Calculated properties

F<sub>3</sub>SSc<sub>3</sub>Se<sub>2</sub> in No. 155 | DSH+SOC | calculated bandgap energy: 2.16 eV
AlIn<sub>2</sub>N<sub>4</sub>Y in No. 111 | DFT-r2SCAN | volume: 14.7 A^3/atom
Ba2Ca2As2O in I4/mmm | DFT-PBEsol | incompressibility: 50 GPa
FeGa<sub>5</sub>Hf in No. 123 | r2SCAN+rVV10 | heat of formation: -0.28 eV atom⁻¹
CdCu<sub>2</sub>Se<sub>4</sub>Si in No. 31, uniaxial ε_[010] = +3%, ε<sub>⊥</sub> = 0 | M08-SO | calculated bandgap energy: 3.64 eV
HgZn5Te6 in C222 | DFT-r2SCAN (remark: without LO-TO splitting) | highest optical phonon frequency at Γ: 187 1/cm
Sr2PdPtP2 in Pc | DFT-PBEsol | incompressibility: 92 GPa
Ga<sub>7</sub>InS<sub>2</sub>Se<sub>6</sub> in No. 156, uniaxial ε_[11-20] = +2%, ε<sub>⊥</sub> = 0 | r2SCAN+D3(BJ) (remark: without LO-TO splitting) | highest optical phonon frequency at Γ: 322 1/cm